Computed values

compound & system & method & remark & XPS chemical shift ΔEb of the Zn 2p level relative to its mean in the defect-free film [eV] \\
\hline
Ga-Zn-O in the amorphous phase (Ga:Zn at. ratio 1:5) & Zn atom (with a share of the trapped electrons; neighbours O at 1.99, 2.05 and 2.17 Å; nearest metal Zn at 2.42 Å; 4.03 Å from the defect) at interstitial H (charge -1; as a hydroxyl; nearest metals Zn at 2.5 Å, Zn at 2.5 Å, Zn at 3.3 Å, Zn at 3.4 Å and Zn at 3.6 Å) & r2SCAN ΔSCF & not checked against measurements; a learned potential made the glass; it may ionize in a larger cell; metals trap two of the electrons, and in HSE06 such forms are almost never as stable as charge +1; without the cell's charged background, about 0.2 eV higher per unit of positive charge & -0.36 \\
Ga-Zn-O in the amorphous phase (Ga:Zn at. ratio 5:1) & Zn atom (neighbours O at 2.02, 2.03, 2.04, 2.07 and 2.16 Å; nearest metal Ga at 2.92 Å), sample 7, generated by quenching, no defect introduced & HSE06 ΔSCF on r2SCAN geometries & not checked against measurements; a learned potential made the glass & 0.00 \\